## ordered Sc0.5Al0.5N (Cm)
GGA-PBE results
a-axis length: 17.61 Å
lattice parameter b: 3.330 Å
lattice parameter c: 5.094 Å
∠(a, c) of the conventional cell: 90.11 deg

## SnSi5C6 (P3m1), neutral carbon interstitial, 36-atom simulation cell
GGA-PBE results
calculated HOMO-LUMO energy gap ΔE_HL: 0.093 eV

## InCuSe2 (100) (Pmn2_1), 4.1 Å slab
HSE results
calculated E_g^dir: 1.359 eV
measured: bulk InCuSe2 (chalcopyrite, I-42d): band gap 1.0 eV (direct)

## NiPtRu2 (C2/m)
PW91 results
average DOS within approximately ±0.2 eV of the Fermi level: 1.493 states/eV per atom
average electron speed at the Fermi level: 2.963 10⁵ m/s